Simulation summary

| crystal | system | theory | GS spin multiplicity |
|---|---|---|---|
| gaseous PdO⁺ | cation of: palladium monoxide | ωB97M-V//ωB97X-D3(BJ) | 4 |